Computed values

Q: What does HSE06 hybrid DFT give for trigonal MgBeHg₂Te₄ (P3m1, no. 156)?
A: The mean electron mass is 0.09 m_e.